Relaxed structures from a DFT study of these cases:
- C on O's site with added F near the interface of amorphous SiO2 on amorphous InGaZnO4
- C on O's site near the interface of amorphous SiO2 on amorphous InGaZnO4

They can include metastable forms and reference structures, such as a clean host or a free molecule. Learned potentials proposed many of the starting structures, and made any amorphous part.

A periodic cell (CGa20In20O149Si35Zn20, charge +4), relaxed in r2SCAN:
245
Lattice="11 0 0 0 11 0 0 0 26.3236" pbc="T T T"
Si 9.341 10.058 0.098
O 4.74 10.279 0.11
O 7.647 9.956 0.199
O 9.821 0.522 0.429
O 6.758 1.886 0.407
Zn 8.901 2.122 0.42
Zn 0.467 5.796 0.509
O 1.569 7.476 0.513
O 4.659 3.72 0.573
Ga 6.297 0.147 0.711
O 2.119 2.514 0.695
O 2.087 10.404 0.799
In 5.412 5.786 0.898
O 9.571 6.007 0.989
O 6.66 7.453 1.143
O 10.023 9.025 1.184
Zn 3.036 3.869 1.917
In 8.646 7.563 1.885
Ga 0.928 8.743 1.859
O 9.151 3.183 2.042
In 1.887 1.006 2.147
O 1.101 4.745 2.158
O 6.062 10.834 2.496
Zn 4.588 9.427 2.61
O 4.331 5.426 2.684
Ga 10.736 3.616 2.803
O 2.704 8.477 2.826
O 10.99 7.489 3.099
O 0.737 10.287 3.118
Zn 7.908 2.411 3.218
O 6.081 2.886 3.227
O 3.497 10.969 3.321
O 0.55 2.078 3.407
O 3.214 2.591 3.441
Zn 3.68 7.022 3.715
O 8.185 8.541 3.696
Ga 5.57 4.548 3.799
Zn 0.865 5.909 3.797
Zn 7.415 10.292 3.823
O 7.039 5.666 3.928
In 5.032 1.252 3.972
Ga 2.245 9.853 4.131
O 8.564 0.859 4.193
O 5.137 8.29 4.201
O 10.366 4.506 4.473
In 10.642 0.601 4.587
Zn 6.83 7.445 4.81
In 9.985 8.132 4.799
O 2.406 6.171 4.958
Ga 2.528 2.22 5.117
In 8.425 4.929 5.323
O 6.205 10.972 5.279
O 1.743 0.579 5.421
O 4.799 4.661 5.491
O 7.272 3.218 5.742
O 2.675 9.035 5.698
O 10.646 9.822 5.706
O 4.241 1.929 5.923
O 8.645 6.942 5.934
Zn 5.043 9.389 5.889
Zn 10.807 3.538 6.228
Ga 3.127 4.953 6.243
O 0.211 7.039 6.216
In 7.836 1.215 6.31
O 1.821 3.544 6.293
O 10.053 1.728 6.379
Ga 1.944 7.54 6.492
Ga 5.641 3.524 6.748
O 6.178 7.956 6.827
In 2.021 10.493 7.239
O 9.432 4.665 7.294
O 3.21 6.433 7.406
Zn 10.009 10.219 7.437
O 8.153 10.296 7.373
Ga 9.979 6.497 7.491
Ga 4.487 1.001 7.624
O 4.285 10.172 7.553
O 6.12 1.843 7.669
O 3.939 3.909 7.893
O 6.431 4.878 7.932
Zn 5.264 6.588 7.885
Ga 7.48 8.666 7.915
O 1.686 8.614 8.192
O 2.744 1.256 8.289
Zn 10.343 1.712 8.445
Ga 2.362 3.042 8.438
O 0.335 0.001 8.496
O 8.451 2.18 8.55
O 8.749 7.431 8.622
Ga 7.971 4.005 8.656
O 0.434 6.159 8.815
O 0.559 3.217 8.893
In 2.419 6.977 9.381
Ga 6.774 1.508 9.465
O 4.541 7.611 9.479
O 6.897 9.11 9.64
O 5.02 0.734 9.721
Zn 4.894 4.129 9.735
Ga 10.834 4.703 9.71
In 4.795 9.643 9.68
Zn 0.958 9.618 9.928
O 8.998 4.89 9.98
O 6.634 3.291 10.131
O 3.103 3.098 10.273
Ga 8.239 6.609 10.271
O 3.695 5.597 10.606
O 2.854 10.116 10.682
In 3.096 1.137 10.832
O 10.374 10.29 10.909
O 7.541 0.717 10.953
O 6.663 6.152 11.015
In 8.357 9.79 10.953
O 1.548 7.996 11.05
Ga 5.007 6.803 11.268
O 9.746 2.338 11.485
O 0.548 5.006 11.452
O 9.224 7.532 11.525
Zn 2.54 4.399 11.571
In 7.728 2.583 11.944
Ga 10.617 0.752 11.986
O 1.26 1.656 12.145
O 4.832 8.492 12.102
In 0.227 7.01 12.247
Zn 0.056 3.411 12.404
In 2.806 8.994 12.686
O 3.676 0.869 12.843
O 5.822 2.619 12.831
O 7.562 9.5 12.876
C 8.199 4.748 13.016
O 4.497 5.745 13.279
O 9.053 5.414 13.354
Zn 8.539 7.924 13.413
O 2.445 4.202 13.502
O 2.08 6.914 13.469
O 9.936 10.878 13.534
Si 5.027 1.375 13.585
Ga 5.842 9.127 13.618
O 10.41 8.17 13.815
O 1.362 9.992 13.77
O 5.99 0.122 13.88
Zn 7.957 0.159 14.029
Si 3.009 5.702 13.979
In 2.107 2.041 14.124
O 8.368 2.085 14.074
O 10.945 2.918 14.222
Si 10.862 9.691 14.246
In 5.269 4.066 14.375
O 4.18 9.162 14.546
O 7 7.706 14.58
O 4.382 2.244 14.82
Si 9.623 2.498 15.04
O 6.787 5.101 15.08
O 3.323 5.614 15.594
Si 7.04 6.541 15.736
O 10.401 9.799 15.813
O 9.097 3.768 15.933
O 9.996 1.364 16.117
O 1.868 2.097 16.099
Si 4.064 9.688 16.102
O 0.049 5.657 16.17
O 2.832 10.687 16.344
O 8.54 6.34 16.422
O 5.468 10.413 16.433
O 7.966 10.823 16.411
Si 9.559 5.129 16.563
Si 9.598 10.91 16.676
O 6.113 6.986 16.939
O 4.589 3.863 16.981
Si 3.517 5.074 17.125
O 3.951 8.445 17.107
Si 2.445 1.054 17.159
Si 6.589 0.173 17.278
O 6.302 1.781 17.316
Si 0.72 5.545 17.642
O 2.034 4.647 17.679
Si 5.008 2.573 17.928
Si 4.952 7.49 17.934
O 3.763 1.565 17.969
O 10.238 4.744 18.206
O 4.058 6.152 18.189
O 9.912 10.782 18.239
O 1.342 0.761 18.298
O 0.809 6.952 18.362
O 6.656 10.613 18.787
Si 10.943 0.729 19.074
O 10.209 2.195 19.118
O 5.693 8.184 19.198
O 5.367 3.182 19.377
Si 10.2 3.699 19.633
O 2.732 8.371 19.566
Si 1.377 7.526 19.772
Si 5.952 9.659 19.897
O 0.573 4.06 20.322
O 4.465 10.145 20.339
O 0.287 8.505 20.445
O 3.086 3.923 20.453
O 0.174 0.155 20.552
O 8.979 4.093 20.593
Si 4.688 3.887 20.67
O 1.764 6.281 20.707
O 5.151 5.44 20.811
Si 3.42 9.044 20.889
Si 1.832 4.718 21.07
O 6.801 9.69 21.258
Si 0.638 9.825 21.353
O 4.116 7.834 21.733
O 2.229 9.788 21.687
O 5.01 3.044 21.999
Si 4.966 6.485 22.044
Si 8.799 3.96 22.227
O 6.457 6.938 22.42
O 7.565 2.989 22.52
O 1.836 4.65 22.676
O 10.864 9.774 22.743
O 6.085 0.805 22.794
O 8.893 8.03 22.825
Si 6.792 10.345 22.771
O 10.198 3.449 22.864
O 8.536 5.407 22.937
Si 6.124 2.4 22.974
O 8.367 10.602 23.104
O 4.27 5.613 23.247
Si 7.847 6.869 23.195
Si 9.45 9.448 23.412
Si 2.863 5.054 23.865
O 6.111 9.375 23.851
O 5.782 2.835 24.505
Si 10.582 3.447 24.459
O 0.742 2.355 24.74
O 2.315 6.333 24.714
O 2.97 3.699 24.767
O 7.589 6.886 24.81
O 9.697 9.37 25
O 2.991 0.912 25.132
O 10.891 4.923 25.111
O 2.848 9.072 25.06
O 9.126 3.162 25.172
Si 2.236 2.364 25.392
In 8.717 5.247 25.622
In 6.214 8.425 25.624
Si 2.758 7.558 25.685
Si 3.151 10.457 25.887
Si 5.96 3.187 26.073
O 4.316 7.249 26.151
O 6.886 4.528 26.298

A periodic cell (CGa20In20O149Si35Zn20, charge +4), relaxed in r2SCAN:
245
Lattice="11 0 0 0 11 0 0 0 26.3236" pbc="T T T"
Si 9.389 10.02 0.123
O 7.725 10.018 0.253
O 4.698 10.237 0.286
O 6.778 1.843 0.39
Zn 8.816 2.049 0.403
Zn 0.579 5.738 0.44
O 9.97 0.501 0.52
O 1.716 7.374 0.534
Ga 6.292 0.116 0.747
O 2.011 2.342 0.677
O 4.664 3.621 0.653
O 1.954 10.244 0.721
In 5.499 5.745 0.987
O 9.679 5.946 1.001
O 6.792 7.412 1.138
O 10.119 8.993 1.147
In 0.86 0.793 1.578
O 9.215 3.186 1.933
Zn 3.017 3.581 1.923
In 8.767 7.524 1.886
Ga 1.094 8.66 1.858
O 1.238 4.716 2.079
O 6.188 10.943 2.548
Ga 10.815 3.664 2.672
O 4.436 5.544 2.737
Zn 4.65 9.594 2.656
O 2.804 8.611 2.83
O 0.092 7.476 3.045
O 0.692 10.268 3.13
O 0.517 2.046 3.212
Zn 8.059 2.439 3.198
O 3.634 0.13 3.375
O 6.295 2.963 3.479
O 8.304 8.647 3.6
O 3.534 3.026 3.706
Zn 1.041 5.931 3.721
Zn 3.818 7.162 3.69
O 7.065 5.716 3.84
Ga 5.539 4.586 3.88
Zn 7.526 10.374 3.856
In 5.139 1.348 4.044
Ga 2.312 10.103 4.063
O 5.26 8.417 4.236
O 8.66 0.958 4.26
O 10.514 4.562 4.31
In 10.737 0.758 4.722
In 10.111 8.3 4.706
Zn 6.937 7.532 4.761
O 2.546 6.274 4.907
In 8.597 5.086 5.072
Ga 2.735 2.339 5.188
O 6.33 0.063 5.33
O 1.806 0.77 5.429
O 2.711 9.224 5.641
O 4.995 4.825 5.656
O 8.688 7.06 5.761
O 10.631 9.957 5.76
Zn 5.113 9.539 5.9
O 4.374 2.008 6.044
O 7.573 3.454 6.099
Zn 0.049 3.717 6.092
O 0.305 7.114 6.056
Ga 3.263 5.139 6.243
In 7.915 1.272 6.373
O 10.172 2.007 6.375
O 2.004 3.694 6.368
Ga 1.99 7.707 6.397
O 6.249 8.105 6.902
Ga 5.736 3.723 6.981
O 9.75 4.91 7.001
In 2.076 10.633 7.25
O 3.183 6.605 7.399
Ga 10.106 6.754 7.428
O 8.225 10.578 7.546
Zn 10.089 9.892 7.609
O 4.312 10.293 7.581
Ga 4.583 1.121 7.749
O 6.197 2.039 7.793
Ga 8.421 3.957 7.869
Ga 7.565 8.891 7.926
O 4.049 4.112 8.037
Zn 5.012 7.152 7.968
O 6.778 4.925 8.109
O 1.559 8.732 8.068
O 2.795 1.425 8.33
O 9.26 8.173 8.269
Zn 10.451 1.752 8.389
Ga 2.396 3.217 8.413
O 0.367 0.08 8.459
O 8.567 2.258 8.593
O 0.382 6.264 8.819
O 0.599 3.345 8.915
In 2.178 7.223 9.406
Ga 6.865 1.795 9.59
O 8.973 4.911 9.589
O 4.229 7.835 9.582
O 6.856 9.182 9.639
O 5.077 0.871 9.74
Ga 10.792 4.802 9.723
In 4.79 9.782 9.752
Zn 4.62 4.412 9.953
Ga 7.225 5.107 9.967
Zn 0.842 9.813 9.954
O 3.068 3.245 10.344
O 6.562 3.433 10.486
O 2.741 10.262 10.531
O 5.781 5.937 10.553
In 3.093 1.26 10.777
O 3.07 5.874 10.77
In 8.213 10.072 10.898
O 10.237 10.481 10.872
O 7.505 0.978 11.124
O 1.355 8.243 11.176
O 0.337 5.09 11.513
Ga 4.516 6.829 11.496
O 9.779 2.495 11.605
Zn 2.263 4.369 11.648
Ga 10.61 0.905 12
O 4.697 8.579 12.118
O 1.351 1.605 12.249
In 7.776 2.83 12.26
O 8.175 6.125 12.321
In 0.429 6.976 12.473
O 3.931 0.485 12.556
In 2.782 9.453 12.624
Zn 10.816 3.656 12.714
O 7.498 9.432 12.771
C 8.531 5.077 12.864
O 5.788 2.57 13.031
O 4.342 5.68 13.16
Si 4.97 1.232 13.541
Zn 8.343 7.86 13.512
O 10.22 8.28 13.539
O 9.857 10.968 13.487
O 2.213 4.225 13.591
Ga 5.704 9.163 13.64
O 2.031 6.943 13.741
O 9.617 5.265 13.753
O 1.252 10.056 13.836
Zn 7.915 0.123 13.948
O 5.982 0.061 14.026
Si 2.942 5.665 14.015
O 8.256 2.026 14.223
Si 10.723 9.741 14.165
In 1.877 2.015 14.295
O 10.845 2.742 14.371
O 6.639 7.745 14.506
O 4.033 2.043 14.636
In 5.09 3.908 14.568
O 4.017 9.233 14.557
O 6.611 5.091 14.994
Si 9.484 2.433 15.213
Si 9.521 5.275 15.484
O 3.521 5.442 15.544
Si 6.899 6.544 15.591
O 8.55 6.535 15.734
O 10.223 9.737 15.711
O 9.015 3.826 15.925
O 10.99 5.551 16.056
Si 3.962 9.546 16.166
O 9.81 1.298 16.29
O 1.756 1.902 16.274
O 5.355 10.276 16.52
O 7.867 10.637 16.501
O 2.716 10.465 16.571
Si 9.486 10.776 16.724
O 4.51 3.651 16.931
O 6.292 6.901 17.009
O 3.988 8.188 17.033
Si 3.504 4.944 17.123
Si 6.501 0.028 17.33
Si 2.368 0.874 17.326
O 6.232 1.639 17.298
O 1.99 4.636 17.534
Si 0.531 5.355 17.596
Si 5.026 7.321 17.923
Si 4.962 2.419 17.958
O 3.722 1.414 18.063
O 4.194 5.941 18.17
O 0.663 6.839 18.214
O 9.924 10.536 18.238
O 10.504 4.442 18.432
O 1.312 0.612 18.504
O 6.549 10.524 18.86
Si 10.849 0.527 19.155
O 10.059 1.937 19.211
O 5.684 8.037 19.216
O 5.372 3.09 19.358
O 2.629 7.995 19.583
Si 10.313 3.446 19.708
Si 1.183 7.266 19.686
Si 5.855 9.517 19.925
O 4.322 9.897 20.288
O 3.14 3.934 20.411
O 0.18 8.295 20.424
O 0.662 3.412 20.587
O 9.08 3.971 20.629
O 1.344 5.921 20.554
O 0.035 10.918 20.623
Si 4.723 3.802 20.661
Si 3.323 8.756 20.847
O 5.292 5.31 20.857
Si 1.768 4.459 21.07
Si 0.572 9.585 21.346
O 6.659 9.584 21.314
O 4.062 7.605 21.739
O 2.162 9.525 21.651
O 4.989 2.924 21.986
Si 5.009 6.336 22.081
Si 8.82 3.865 22.221
O 7.553 2.933 22.544
O 6.447 6.892 22.52
O 1.906 4.565 22.678
O 6.085 0.743 22.848
O 10.893 9.568 22.789
Si 6.777 10.282 22.793
O 10.194 3.345 22.903
O 8.553 5.316 22.934
O 8.876 7.952 22.86
Si 6.115 2.341 22.984
O 8.376 10.525 23.017
Si 7.872 6.759 23.221
O 4.352 5.444 23.291
Si 9.439 9.378 23.397
Si 2.919 4.936 23.871
O 6.15 9.376 23.963
O 5.754 2.793 24.517
Si 10.597 3.344 24.466
O 0.739 2.22 24.727
O 2.397 6.224 24.731
O 2.98 3.582 24.796
O 7.668 6.783 24.847
O 9.68 9.424 24.993
O 10.929 4.808 25.126
O 2.971 8.97 25.077
O 3 0.797 25.154
O 9.142 3.07 25.192
Si 2.236 2.249 25.376
In 6.314 8.316 25.64
In 8.76 5.15 25.68
Si 2.882 7.45 25.684
Si 3.158 10.357 25.929
Si 5.937 3.142 26.082
O 4.442 7.143 26.127
O 6.883 4.468 26.315

A periodic cell (CGa20In20O149Si35Zn20, charge +4), relaxed in r2SCAN:
245
Lattice="11 0 0 0 11 0 0 0 26.3236" pbc="T T T"
Si 9.344 10.066 0.068
O 4.747 10.296 0.112
O 7.653 9.959 0.204
O 9.837 0.535 0.336
O 6.773 1.896 0.408
Zn 8.939 2.136 0.379
Zn 0.493 5.817 0.486
O 1.588 7.498 0.492
O 4.667 3.722 0.567
Ga 6.307 0.158 0.714
O 2.13 2.52 0.697
O 2.087 10.403 0.818
In 5.415 5.783 0.889
O 9.595 6.063 0.933
O 6.629 7.474 1.137
O 10.051 9.068 1.166
In 8.637 7.599 1.8
Ga 0.954 8.775 1.812
O 9.209 3.296 1.924
Zn 3.056 3.883 1.927
O 1.167 4.795 2.125
In 1.935 1.025 2.167
O 6.096 10.842 2.504
Zn 4.685 9.415 2.646
Ga 10.792 3.665 2.741
O 4.386 5.426 2.704
O 2.835 8.469 2.788
Zn 7.936 2.552 3.075
O 0.083 7.529 3.056
O 6.098 2.901 3.237
O 0.759 10.25 3.176
O 0.528 2.079 3.307
O 3.545 10.983 3.329
O 3.212 2.591 3.446
O 8.212 8.614 3.562
Zn 3.764 7.019 3.732
Ga 5.644 4.572 3.822
Zn 0.93 5.961 3.807
Zn 7.566 10.402 3.767
O 7.122 5.662 3.876
In 5.089 1.254 3.992
O 8.585 1.046 4.085
Ga 2.322 9.808 4.064
O 5.223 8.284 4.282
O 10.468 4.562 4.403
In 10.644 0.702 4.598
Zn 6.963 7.473 4.715
In 10.032 8.287 4.674
O 2.497 6.173 4.979
Ga 2.564 2.221 5.137
O 6.367 0.005 5.285
In 8.554 4.993 5.312
O 1.663 0.64 5.449
O 4.886 4.659 5.525
O 2.668 9.115 5.679
O 9.918 10.064 5.667
O 7.363 3.343 5.771
O 8.696 7.019 5.772
O 4.242 1.847 5.901
Zn 5.239 9.431 5.91
O 0.331 7.277 6.055
In 7.928 1.309 6.23
Zn 10.912 3.689 6.223
O 10.063 1.911 6.328
O 1.907 3.573 6.321
Ga 3.225 4.974 6.283
Ga 2.078 7.58 6.476
Ga 5.786 3.636 6.816
O 6.32 8.091 6.999
O 9.692 4.896 7.232
In 2.081 10.564 7.232
O 3.337 6.489 7.409
Ga 10.147 6.723 7.356
O 4.315 10.207 7.467
Ga 4.589 1.04 7.619
O 6.201 1.938 7.623
Zn 9.973 10.02 7.568
O 3.995 3.929 7.928
Zn 5.364 6.676 7.948
Ga 7.64 8.81 8.026
O 7.918 10.7 7.982
O 6.463 4.957 8.059
O 9.405 8.229 8.17
O 1.828 8.659 8.184
O 2.838 1.29 8.332
Zn 10.418 1.757 8.331
O 0.338 0.027 8.405
Ga 2.399 3.077 8.44
O 8.577 2.329 8.629
O 0.56 6.254 8.729
O 0.601 3.284 8.908
Ga 7.839 4.002 8.938
Ga 7.085 1.176 9.232
In 2.479 6.991 9.399
Ga 10.784 4.839 9.539
O 5.207 0.59 9.597
O 4.623 7.596 9.573
In 4.676 9.603 9.553
Zn 4.917 4.079 9.808
Zn 0.97 9.597 9.846
O 8.94 5.198 9.858
O 7.331 8.403 9.855
O 6.636 3.144 10.167
O 3.153 3.084 10.314
Ga 7.99 6.716 10.529
O 2.826 10.134 10.526
O 3.644 5.587 10.632
In 3.173 1.121 10.78
O 7.623 0.509 10.892
O 10.512 10.262 10.958
O 1.597 8.021 11.068
In 8.533 9.654 11.097
O 6.551 5.926 11.272
O 0.468 5.021 11.368
O 9.729 2.249 11.527
Zn 2.43 4.387 11.541
Ga 4.924 6.695 11.488
O 9.232 7.49 11.653
In 7.67 2.355 11.912
Ga 10.702 0.73 12.034
O 1.332 1.676 12.237
O 4.825 8.438 12.176
Zn 10.963 3.446 12.345
In 0.273 7.028 12.259
O 3.882 0.39 12.603
In 2.855 9.162 12.656
O 5.768 2.441 12.823
C 8.091 4.603 12.903
O 7.584 9.449 12.988
O 8.87 5.308 13.328
O 4.439 5.678 13.282
Si 4.956 1.164 13.515
O 2.332 4.237 13.502
O 2.064 6.938 13.49
O 9.94 10.853 13.549
Zn 8.569 7.875 13.588
Ga 5.833 9.061 13.684
O 1.367 10.015 13.8
O 10.443 8.155 13.87
Si 2.947 5.706 13.995
O 5.987 0.052 14.052
Zn 7.951 0.094 14.122
O 8.299 2.03 14.085
In 1.916 2.178 14.244
O 10.84 2.959 14.205
In 5.181 3.919 14.299
Si 10.877 9.683 14.281
O 6.928 7.554 14.549
O 4.101 2.11 14.576
O 4.156 9.118 14.599
Si 9.54 2.473 15.04
O 6.59 4.966 15.198
O 3.272 5.591 15.598
Si 6.926 6.428 15.746
O 10.392 9.789 15.844
O 9.021 3.717 15.964
O 9.963 1.337 16.1
Si 4.008 9.63 16.148
O 1.792 2.093 16.224
O 10.975 5.632 16.168
O 8.447 6.26 16.399
O 2.799 10.665 16.374
O 7.935 10.79 16.425
O 5.424 10.304 16.539
Si 9.495 5.082 16.573
Si 9.57 10.893 16.694
O 4.476 3.758 16.927
O 6.068 7.014 16.938
Si 3.471 5.026 17.115
O 3.846 8.375 17.135
Si 2.399 1.006 17.222
Si 6.553 0.125 17.302
O 6.232 1.73 17.289
Si 0.665 5.54 17.636
O 1.979 4.644 17.677
Si 4.953 2.527 17.93
Si 4.896 7.454 17.945
O 3.723 1.505 18.03
O 10.193 4.726 18.211
O 4.063 6.071 18.187
O 9.859 10.774 18.26
O 1.311 0.672 18.364
O 0.759 6.947 18.355
O 6.659 10.605 18.822
Si 10.895 0.701 19.109
O 10.185 2.177 19.119
O 5.644 8.168 19.198
O 5.34 3.193 19.344
Si 10.177 3.681 19.636
O 2.703 8.345 19.568
Si 1.34 7.511 19.767
Si 5.924 9.637 19.903
O 0.557 4.032 20.315
O 4.437 10.132 20.336
O 0.258 8.495 20.442
O 3.071 3.911 20.452
O 0.096 0.139 20.595
O 8.958 4.086 20.593
Si 4.675 3.885 20.655
O 1.725 6.26 20.693
O 5.132 5.439 20.797
Si 3.392 9.03 20.885
Si 1.811 4.7 21.064
O 6.77 9.656 21.264
Si 0.607 9.806 21.364
O 4.088 7.823 21.734
O 2.202 9.785 21.675
O 5.022 3.039 21.976
Si 4.945 6.477 22.036
Si 8.792 3.947 22.228
O 6.436 6.926 22.415
O 7.572 2.96 22.519
O 1.821 4.641 22.67
O 6.075 0.795 22.783
O 10.209 3.455 22.84
O 8.871 8.005 22.8
O 10.858 9.73 22.764
Si 6.777 10.332 22.765
O 8.511 5.388 22.943
Si 6.122 2.389 22.965
O 8.357 10.58 23.087
O 4.257 5.597 23.234
Si 7.824 6.853 23.192
Si 9.427 9.416 23.402
O 6.093 9.374 23.85
Si 2.848 5.054 23.857
Si 10.593 3.453 24.436
O 5.781 2.826 24.497
O 0.744 2.357 24.733
O 2.306 6.349 24.687
O 2.964 3.706 24.768
O 7.574 6.883 24.806
O 9.656 9.321 24.99
O 2.985 0.914 25.143
O 9.123 3.171 25.125
O 10.905 4.922 25.097
O 2.861 9.088 25.058
Si 2.234 2.369 25.397
In 8.727 5.243 25.606
In 6.196 8.429 25.616
Si 2.768 7.566 25.661
Si 3.156 10.464 25.899
Si 5.966 3.189 26.064
O 4.323 7.233 26.113
O 6.892 4.531 26.285

A periodic cell (CGa20In20O149Si35Zn20, charge +4), relaxed in r2SCAN:
245
Lattice="11 0 0 0 11 0 0 0 26.3236" pbc="T T T"
Si 9.373 10.043 0.131
O 4.7 10.233 0.213
O 7.709 10.036 0.259
O 6.767 1.862 0.39
Zn 8.825 2.071 0.371
O 9.961 0.518 0.546
Zn 0.496 5.734 0.493
O 1.663 7.364 0.502
O 4.648 3.615 0.649
Ga 6.268 0.131 0.741
O 1.978 2.362 0.701
O 1.955 10.248 0.763
In 5.418 5.752 0.938
O 9.58 5.992 0.939
O 6.628 7.479 1.127
O 10.082 9.007 1.163
In 0.845 0.788 1.598
In 8.624 7.559 1.762
Ga 1.09 8.622 1.839
O 9.22 3.224 1.896
Zn 2.986 3.594 1.955
O 1.18 4.713 2.127
O 6.141 10.918 2.538
Ga 10.787 3.638 2.736
O 4.348 5.511 2.697
Zn 4.664 9.537 2.711
O 2.799 8.578 2.824
O 0.116 7.434 2.998
Zn 7.969 2.492 3.059
O 0.494 2.011 3.239
O 0.635 10.217 3.2
O 3.615 0.082 3.394
O 6.218 2.946 3.454
O 8.229 8.625 3.518
O 3.473 2.952 3.727
Zn 3.763 7.11 3.717
O 6.992 5.689 3.826
Zn 0.989 5.903 3.79
Zn 7.557 10.396 3.801
Ga 5.457 4.572 3.854
O 8.617 1.035 4.131
In 5.1 1.316 4.057
Ga 2.294 10.057 4.062
O 5.226 8.353 4.287
O 10.448 4.506 4.386
In 10.091 8.343 4.545
In 10.674 0.728 4.719
Zn 6.95 7.515 4.707
O 2.511 6.223 4.957
In 8.483 4.978 5.069
Ga 2.666 2.283 5.219
O 6.369 0.023 5.319
O 1.728 0.703 5.466
O 4.9 4.782 5.612
O 8.742 7.005 5.64
O 2.67 9.193 5.634
O 9.963 10.014 5.704
Zn 5.153 9.462 5.942
O 0.325 7.268 5.959
O 4.353 1.955 6.077
O 7.427 3.446 6.113
In 7.874 1.317 6.234
Zn 10.885 3.664 6.241
O 1.856 3.614 6.346
Ga 3.184 5.046 6.296
O 10.008 1.923 6.383
Ga 2.056 7.658 6.435
Ga 5.628 3.578 6.872
O 9.514 4.885 7.045
O 6.34 8.125 6.971
Ga 10.047 6.708 7.131
In 2.173 10.561 7.289
O 3.217 6.541 7.445
Zn 10.007 9.87 7.596
O 4.361 10.208 7.577
Ga 4.642 1.014 7.83
O 6.239 1.962 7.797
O 3.88 3.999 7.901
O 8.045 10.854 7.934
Zn 5.323 6.759 7.956
O 1.692 8.67 8.098
Ga 7.444 9.022 8.117
Ga 8.132 4.227 8.21
O 6.341 4.888 8.175
O 9.13 8.099 8.241
O 0.348 10.986 8.316
O 2.832 1.322 8.379
Zn 10.345 1.645 8.354
Ga 2.321 3.096 8.47
O 8.584 2.52 8.832
O 0.14 6.472 8.771
O 0.503 3.221 8.883
Ga 7.21 1.15 9.29
In 2.194 7.111 9.406
O 4.657 7.567 9.602
O 5.239 0.686 9.725
Zn 4.668 4.467 9.661
O 8.952 5.144 9.706
Ga 9.623 6.914 9.756
O 7.005 9.248 9.874
In 4.87 9.597 9.928
Zn 0.911 9.86 9.999
Ga 10.446 4.085 10.164
O 3.181 3.183 10.273
O 2.838 10.176 10.5
O 3.295 5.769 10.591
O 10.362 10.811 10.726
In 3.165 1.19 10.76
O 5.948 5.262 11.027
O 7.714 0.964 11.055
O 1.395 8.207 11.101
In 8.535 9.896 11.216
O 0.487 5.13 11.296
O 9.43 7.822 11.28
Ga 4.702 6.734 11.449
O 9.872 2.882 11.524
Zn 2.333 4.365 11.537
C 7.046 5.024 11.757
Ga 10.633 1.193 11.943
O 1.421 1.702 12.066
In 7.702 2.85 12.06
O 4.741 8.545 12.067
O 7.546 5.952 12.373
In 0.219 7.086 12.422
O 3.802 0.441 12.607
In 2.737 9.247 12.677
O 5.648 2.568 12.793
Zn 0.101 4.058 13.009
O 7.554 9.42 12.99
O 4.322 5.748 13.144
O 9.802 0.063 13.285
Zn 8.374 7.691 13.444
Si 4.912 1.254 13.462
O 2.109 4.472 13.483
O 2.089 7.197 13.54
O 10.203 5.665 13.644
Ga 5.716 9.165 13.637
O 10.285 8.462 13.717
O 1.261 10.344 13.778
O 5.95 0.113 13.928
Si 2.884 5.857 13.943
Zn 7.877 0.192 14.029
O 8.224 2.143 14.027
O 10.857 2.512 14.105
Si 10.707 9.956 14.132
In 1.867 1.53 14.16
In 4.977 3.961 14.422
O 6.404 7.633 14.414
O 3.987 9.282 14.528
O 3.995 2.088 14.554
Si 9.481 2.573 14.993
O 6.471 5.01 15.156
Si 9.725 5.563 15.193
O 8.507 6.641 15.335
O 9.2 4.076 15.488
O 3.378 5.615 15.496
Si 6.843 6.52 15.502
O 10.296 10.153 15.684
O 1.692 1.807 16.128
O 10.976 5.851 16.148
Si 3.966 9.586 16.142
O 9.618 1.618 16.275
O 5.327 10.401 16.424
O 7.829 10.807 16.403
O 2.688 10.437 16.607
Si 9.432 0.069 16.693
O 4.359 3.716 16.842
O 6.451 6.975 16.99
O 4.101 8.237 16.999
Si 3.442 5.068 17.053
O 6.158 1.75 17.248
Si 6.454 0.147 17.263
Si 2.311 0.889 17.277
O 1.947 4.796 17.566
Si 0.479 5.506 17.643
Si 4.863 2.521 17.875
Si 5.143 7.351 17.867
O 3.653 1.477 17.995
O 4.264 5.995 18.081
O 9.817 10.754 18.207
O 0.603 6.947 18.345
O 10.445 4.545 18.423
O 1.242 0.724 18.464
O 6.525 10.59 18.776
Si 10.797 0.655 19.156
O 5.731 8.082 19.192
O 10.001 2.058 19.264
O 5.293 3.186 19.279
O 2.622 8.074 19.624
Si 10.264 3.577 19.712
Si 1.179 7.353 19.783
Si 5.88 9.574 19.869
O 4.355 9.954 20.27
O 3.103 3.991 20.406
O 0.181 8.384 20.52
O 0.019 0.005 20.604
O 0.619 3.525 20.573
Si 4.69 3.874 20.612
O 9.053 4.126 20.661
O 1.368 6.026 20.675
O 5.242 5.388 20.828
Si 3.337 8.848 20.861
Si 1.75 4.522 21.085
O 6.705 9.659 21.252
Si 0.586 9.709 21.371
O 2.185 9.66 21.654
O 4.068 7.697 21.771
O 5.001 2.992 21.932
Si 4.987 6.396 22.07
Si 8.81 3.948 22.247
O 6.45 6.915 22.497
O 7.545 3.009 22.551
O 1.892 4.521 22.696
Si 6.773 10.335 22.744
O 6.084 0.798 22.789
O 10.896 9.702 22.813
Si 6.102 2.393 22.946
O 10.189 3.405 22.899
O 8.887 8.008 22.874
O 8.363 10.579 23.029
O 8.546 5.37 23.051
Si 7.853 6.842 23.244
O 4.327 5.489 23.277
Si 9.443 9.446 23.402
Si 2.9 4.957 23.863
O 6.121 9.416 23.895
O 5.727 2.8 24.495
Si 10.587 3.37 24.462
O 0.726 2.246 24.732
O 2.332 6.261 24.665
O 2.965 3.626 24.832
O 7.612 6.885 24.865
O 9.684 9.472 25
O 10.908 4.822 25.15
O 2.901 8.999 25.07
O 2.966 0.824 25.182
O 9.118 3.08 25.159
Si 2.214 2.286 25.397
In 8.714 5.176 25.591
Si 2.809 7.462 25.638
In 6.182 8.376 25.596
Si 3.131 10.374 25.928
Si 5.917 3.153 26.06
O 4.367 7.144 26.068
O 6.845 4.498 26.276
